SrTiTeO₅ [P1̄] by r2SCAN => ρ_calc 5.09 g/cm³, E_compound − E_competing phases 50 meV/atom, cohesive energy (E_coh) 5.40 eV/atom
Ca₃NbO₅ [P2₁/c] by r2SCAN => ρ_calc 4.14 g/cm³, E_compound − E_competing phases 79 meV/atom